DFT results

compound; space group; method; result
Ag5Al; Cm; DFT (r2SCAN); E_form -0.02 eV per atom
CH5O3P; P21/c; r²SCAN+rVV10; "me* (11° from [101]) 0.53 m0; me* perpendicular to that axis 0.56 m0"
CaAgAs; P63mc; DFT (r2SCAN); "Ag 4d electron count per atom (filled states) 9.9; occupied Ag 4d band center relative to the valence band maximum -5.56 eV; As 4s electron count per atom (filled states) 1.8; occupied As 4s band center relative to the valence band maximum -11.45 eV; As 4p electron count per atom (filled states) 4.7; occupied As 4p band center relative to the valence band maximum -3.03 eV"
SrNbNiAs2; I-4m2; DFT (r2SCAN); calculated E_gap 0.00 eV
PtSe2O5; C2/c; r²SCAN+rVV10; "single-crystal elastic constant C11 57.6 GPa; single-crystal elastic constant C12 15.4 GPa; single-crystal elastic constant C13 6.6 GPa; single-crystal elastic constant C22 54.0 GPa; single-crystal elastic constant C23 24.4 GPa; single-crystal elastic constant C33 47.8 GPa"
Ba2InAlO5; P6_3/mmc; DFT (r2SCAN); average electron effective mass 0.49 m0
Cs4CoCl6; Cc; r²SCAN+U+rVV10; mean combined spin moment of each Co atom and the polarization it induces 3 μ_B
La3NS3; Pnma; DFT (r2SCAN); "Pugh's ductility index (B/G) 1.87; compressional wave velocity 4.25 km s⁻¹; shear-wave speed cs 2.38 km s⁻¹; average speed of sound 2.65 km s⁻¹; characteristic Debye temperature Θ 272 K; minimum lattice thermal conductivity 0.60 W m⁻¹ K⁻¹"